Simulation summary

At the r2SCAN+rVV10 level, AlN with dual cation substitution by Mg (16.7%) and Si (16.7%) in the layered-hexagonal (h-BN-type) phase, layers held planar (clamped to the wurtzite phase's (0001) plane at +1% biaxial strain, one quasi-random Al32Mg8Si8N48 cell) shows an effective coordination number of N of 3.6 and a mean bond length of N of 1.836 Å.
At the r2SCAN+rVV10 level, layered hexagonal (held flat) AlN with Mg on 8.33% of the cation sites and Ti on 8.33% of the cation sites (clamped to the wurtzite phase's (0001) plane at +3% biaxial strain, one quasi-random Al40Mg4Ti4N48 cell) shows an effective coordination number of N of 4.3 and a mean bond length of N of 1.917 Å.
At the r2SCAN+rVV10 level, AlN with dual cation substitution by Mg (12.5%) and Ge (12.5%) in the layered-hexagonal (h-BN-type) phase, layers held planar (stress-free, one quasi-random Al36Mg6Ge6N48 cell) shows an effective coordination number of N of 4.5 and a mean bond length of N of 1.955 Å.
At the r2SCAN+rVV10 level, layered hexagonal (held flat) GaN with Ca on 16.7% of the cation sites and Si on 16.7% of the cation sites (clamped to the wurtzite phase's (0001) plane at +2% biaxial strain, one quasi-random Ga32Ca8Si8N48 cell) shows an effective coordination number of N of 3.1 and a mean bond length of N of 1.883 Å.
According to r2SCAN+rVV10, rock salt Al0.75Sc0.25N with Be on 8.33% of the cation sites and O on 8.33% of the anion sites (stress-free, one quasi-random Al32Sc12Be4N44O4 cell) has an effective coordination number of N of 5.4, a mean bond length of N of 2.036 Å, an effective coordination number of O of 4.3 and a mean bond length of O of 2.039 Å.
According to r2SCAN+rVV10, zinc blende GaN with Li on 8.33% of the cation sites and Hf on 16.7% of the cation sites (stress-free, one quasi-random Ga36Hf8Li4N48 cell) has an effective coordination number of N of 3.9 and a mean bond length of N of 1.973 Å.
At the r2SCAN+rVV10 level, N/F anion-codoped Pca21 HfO2, N on 1.56% and F on 1.56% of the anion sublattice (stress-free, Hf32O62NF cell) shows an effective coordination number of N of 4.0.
At the r2SCAN+rVV10 level, zinc blende AlN with Sr on 12.5% of the cation sites and Ti on 12.5% of the cation sites (stress-free, one quasi-random Al36Sr6Ti6N48 cell) shows an effective coordination number of N of 3.5 and a mean bond length of N of 1.916 Å.
According to r2SCAN+rVV10, layered hexagonal (held flat) AlN with Mg on 12.5% of the cation sites and Hf on 12.5% of the cation sites, with the dopants filling whole columns along c (stress-free, Al36Mg6Hf6N48 cell) has an effective coordination number of N of 4.4 and a mean bond length of N of 1.981 Å.
According to r2SCAN+rVV10, nitrogen-doped polar orthorhombic Hf0.5Zr0.5O2 (space group Pca2_1), N on 3.12% of anion sites, compensating V_O on 1.56% of O sites ((001) film at -2% biaxial strain, one quasi-random Hf16Zr16O61N2 cell) has an effective coordination number of N of 3.9 and a mean bond length of N of 2.116 Å.
At the r2SCAN+rVV10 level, zinc blende GaN with Be on 16.7% of the cation sites and Zr on 16.7% of the cation sites (stress-free, one quasi-random Ga32Be8Zr8N48 cell) shows an effective coordination number of N of 3.9 and a mean bond length of N of 1.940 Å.
At the r2SCAN+rVV10 level, AlN with dual cation substitution by Sr (8.33%) and Hf (8.33%) in the layered-hexagonal (h-BN-type) phase, layers held planar (stress-free, one quasi-random Al40Sr4Hf4N48 cell) shows an effective coordination number of N of 4.0 and a mean bond length of N of 1.969 Å.
At the r2SCAN+rVV10 level, layered hexagonal (held flat) AlN with Zn on 25% of the cation sites and Mo on 8.33% of the cation sites (stress-free, one quasi-random Al32Zn12Mo4N48 cell) (remark: an electronic state is unsure) shows an effective coordination number of N of 4.2 and a mean bond length of N of 1.959 Å.